{"compound": "Zr₂GaN", "space_group": "P6₃/mmc, hexagonal", "method": "DFT-PBE", "energy of formation [eV per atom]": -1.16}